Computed values

| Compound | Symmetry | Functional | CIELAB lightness L* | a* coordinate in CIELAB color space | Yellowness (b*) | CIELAB chroma C* |
|---|---|---|---|---|---|---|
| tetragonal Mg$_3$Zn$_2$Ga | P4/mmm, no. 123 | r²SCAN | 90 | 9 | 1 | 9 |
| ZrRuAl5 | P4/mmm | r²SCAN | 75 | 3 | 6 | 7 |
| tetragonal Pt$_5$GaBi | P4/mmm, no. 123 | r²SCAN | 85 | -3 | 3 | 4 |
| hexagonal Ni$_2$AlSi | P6$_3$/mmc, no. 194 | r²SCAN | 76 | -3 | 5 | 5 |
| tetragonal CsCd$_4$Sb$_3$ | P4/mmm, no. 123 | r2SCAN+rVV10 | 75 | 0.00 | -2 | 2 |
| Ca2InN | R-3m | r²SCAN | 79 | 4 | 11 | 12 |
| tetragonal VFePt$_6$ | P4/mmm, no. 123 | r²SCAN | 85 | 3 | 1 | 4 |
| tetragonal Ca$_2$LaAl | P4mm, no. 99 | r²SCAN | 80 | 6 | -1 | 6 |
| hexagonal Sc$_2$CrAl$_3$ | P6$_3$/mmc, no. 194 | r²SCAN | 79 | 0.00 | 3 | 3 |
| RhIrCuGa | F-43m | r²SCAN | 78 | 1 | 3 | 3 |
| tetragonal Sc$_3$Nb | I4/mmm, no. 139 | r²SCAN | 79 | 4 | 0.00 | 4 |
| TaRu | Pmma | r²SCAN | 79 | 2 | -1 | 2 |